Computed values

hexagonal Hg2 U1 (P6/mmm, #191) by OFR2 => density of states within about 0.2 eV of the Fermi level 0.973 states/eV per atom, mean Fermi velocity 2.369 10⁵ m/s, spin polarisation near the Fermi level 60.22 %, largest spin moment on one atom 3.006 μB
hexagonal Co1 Si1 Ti1 (P-62m, #189) by PBEsol (remark: doubtful: two programs disagree under PBEsol) => extinction coefficient at 589 nm 3.501
hexagonal Ba1 La1 Te2 (P63/mmc, #194), neutral lanthanum interstitial, 32-atom cell by r²SCAN => density of states within about 0.4 eV of the Fermi level 0.585 states/eV per atom
monoclinic Se4 Te3 (C2/m, #12), neutral selenium on the tellurium site (site 1 of 2), 35-atom cell, Te-rich by r2SCAN+D3(BJ) => defect formation energy 0.10 eV
(001) monoclinic Cu1 Rb1 Te3 surface (C2/c, #15), 11.5 Å film by PBEsol => surface energy 0.28 J/m2
(11-20) trigonal I1 K1 O6 Pt1 surface (P312, #149), 10.4 Å film by MS-PBEl => ionization energy 6.21 eV
(100) tetragonal Ba6 Ca1 Mg1 surface (I4/mmm, #139), 15.9 Å film by HSE06 => work function 2.46 eV
Cu1 Pt2 Si2 Sr1, (10-10) film, about 11 Å thick (on the ordered crystal's own axes) by SG4 => calculated band gap 0.00 eV
orthorhombic ordered In0.25Al0.75As0.75Sb0.25 (Amm2, #38), neutral aluminum monovacancy (next to 2 As and 2 Sb), 32-atom cell, from the pure elements by PBEsol => defect formation energy 2.83 eV
A15 Ta3Au (Pm-3n, #223), rhenium at the tantalum position, 1 in 24 by r²SCAN => density of states within about 0.4 eV of the Fermi level 1.016 states/eV per atom
HfZr4Zn3 (P4/mmm), V substituting for Zr (next to 4 Hf, 4 Zn and 4 Zr), 1 in 16 by r²SCAN => density of states within about 0.4 eV of the Fermi level 0.753 states/eV per atom, spin polarisation near the Fermi level -0.68 %
rhombohedral Sn2 Te3 (R-3m, #166), sheet, 2 layers by r2SCAN+rVV10 => mean distance to the nearest neighbour 2.981 Å, height between the outermost atoms 17.75 Å, mean spacing of the layers 10.44 Å
aluminium chloride, tin at the aluminum position in a sheet, 1 in 8 by r²SCAN => electron affinity 5.44 eV
PdCuIn4 (I422), (100) surface, 6.6 Å film by r²SCAN => work function 4.20 eV
(010) orthorhombic Be1 S3 Zn2 surface (Imm2, #44), 11.0 Å film by MGGAC => ionization energy 6.56 eV
tetragonal Ge2 Si2 Ta1 W1 (P4/mmm, #123) by PBEsol => lowest optical phonon at the zone centre (negative if imaginary) 128.1 cm⁻¹
trigonal Co1 O6 Rh1 Sr1 (P312, #149), neutral rhodium interstitial, 27-atom cell by r²SCAN (remark: doubtful: the average over energy may be far from the value at the Fermi level itself, and can even change the other way) => density of states within about 0.4 eV of the Fermi level 0.470 states/eV per atom, spin polarisation near the Fermi level -33.68 %
trigonal Au1 Y3 Zn2 (P-3m1, #164) by HSE06 => calculated band gap 0.00 eV
rhombohedral ordered Hg0.2Zn0.8Te (R3m, #160) by r²SCAN => volume 29.9 Å³/atom
rock-salt zirconium mononitride, vanadium at the zirconium position, 12.5% V by LDA => density of states within about 0.4 eV of the Fermi level 0.354 states/eV per atom, spin polarisation near the Fermi level 1.73 %, net spin moment of the cell 0.885 μB, largest spin moment on one atom 0.845 μB
tetragonal Ti1 Zn1 (P4/mmm, #123) by PBEsol => density of states within about 0.2 eV of the Fermi level 1.058 states/eV per atom, mean Fermi velocity 3.199 10⁵ m/s
tetragonal Al2 Hg1 Po4 (I-4, #82) by HSE06 => calculated widest gap near the Fermi level 0.923 eV, calculated gap between filled and empty levels 0.923 eV
tetragonal La2 Nb2 O5 S2 (I4/mmm, #139), neutral boron at an interstitial site, 33-atom cell by PBEsol => density of states within about 0.4 eV of the Fermi level 0.110 states/eV per atom
(11-20) rhombohedral Au1 K5 P2 surface (R-3m, #166), 8.3 Å film by HISS+SOC => calculated smallest direct gap 0.387 eV